{"formula": "cesium silver iron chloride", "sg": "P4/mmm, no. 123", "xc": "DFT-PBEsol", "remark": "doubtful", "DOS within ~0.2 eV of E_F [states/eV per atom]": 0.312, "spin polarization near the Fermi level [%]": -61.51}
{"formula": "PdNiGeSi", "sg": "Pmc21", "case": "+2% biaxial strain in the (001) plane, other dimensions held", "xc": "DFT (LDA)", "DOS within ~0.2 eV of E_F [states/eV per atom]": 0.312}
{"formula": "La2TiFeS6", "sg": "Fm-3m, no. 225", "xc": "DFT-PBEsol", "remark": "doubtful", "DOS within ~0.2 eV of E_F [states/eV per atom]": 0.246}
{"formula": "Cd2SSe", "sg": "P4/nmm", "xc": "rVV10", "DOS within ~0.2 eV of E_F [states/eV per atom]": 0.191}
{"formula": "rutile tungsten dioxide", "sg": "P42/mnm, no. 136", "xc": "DFT-PBE", "DOS within ~0.2 eV of E_F [states/eV per atom]": 0.265}
{"formula": "KFe2BiAs", "sg": "I4mm", "case": "+2.25% biaxial strain in the (100) plane, other dimensions held", "xc": "WC", "DOS within ~0.2 eV of E_F [states/eV per atom]": 0.478, "spin polarization near the Fermi level [%]": 13.25, "maximum local spin moment [μ_B]": 2.098, "elastic strain energy [meV atom⁻¹]": 5.856, "average in-plane normal stress (+ tensile, − compressive) [GPa]": 1.777}
{"formula": "EuHfO2S", "sg": "P4/mmm, no. 123", "case": "at the lattice parameters of EuTiO2S", "xc": "DFT-PBEsol", "remark": "doubtful", "DOS within ~0.2 eV of E_F [states/eV per atom]": 0.304, "spin polarization near the Fermi level [%]": 79.74}
{"formula": "CoCu3", "sg": "R-3m, no. 166", "case": "(11-20) in-plane biaxial strain of -4.5%", "xc": "LAK", "DOS within ~0.2 eV of E_F [states/eV per atom]": 0.446, "average band velocity magnitude at E_F [10⁵ m/s]": 5.610, "spin polarization near the Fermi level [%]": -42.45, "maximum local spin moment [μ_B]": 1.944}
{"formula": "Ga5N2Sb2As", "sg": "C2, no. 5", "xc": "DFT-PBEsol", "remark": "doubtful", "DOS within ~0.2 eV of E_F [states/eV per atom]": 0.009}
{"formula": "VHfSSe3", "sg": "P3m1, no. 156", "xc": "PBE+D3(BJ)", "DOS within ~0.2 eV of E_F [states/eV per atom]": 0.309, "spin polarization near the Fermi level [%]": 61.05, "maximum local spin moment [μ_B]": 1.166}
{"formula": "ZnMn5Ir2", "sg": "Amm2, no. 38", "xc": "DFT-PBE", "remark": "doubtful", "DOS within ~0.2 eV of E_F [states/eV per atom]": 1.018, "spin polarization near the Fermi level [%]": -23.01, "maximum local spin moment [μ_B]": 2.864}
{"formula": "Hg2SSe", "sg": "R-3m", "xc": "DFT-PBE", "DOS within ~0.2 eV of E_F [states/eV per atom]": 0.510, "average band velocity magnitude at E_F [10⁵ m/s]": 4.965}
{"formula": "TaSi", "sg": "P63/mmc", "xc": "DFT-r2SCAN", "DOS within ~0.2 eV of E_F [states/eV per atom]": 0.779}
{"formula": "indium(I) oxide", "sg": "Pn-3m, no. 224", "xc": "PBEsol+D3(BJ)", "DOS within ~0.2 eV of E_F [states/eV per atom]": 0.527}
{"formula": "Fe2CSe", "sg": "Pmc21, no. 26", "case": "at the lattice parameters of Fe2CTe", "xc": "DFT-PBEsol", "remark": "doubtful", "DOS within ~0.2 eV of E_F [states/eV per atom]": 0.861}
{"formula": "LiCaMg2", "sg": "P4/mmm, no. 123", "case": "(001) in-plane biaxial strain of +2.4%", "xc": "DFT-PBEsol", "DOS within ~0.2 eV of E_F [states/eV per atom]": 0.570, "average in-plane normal stress (+ tensile, − compressive) [GPa]": 0.902}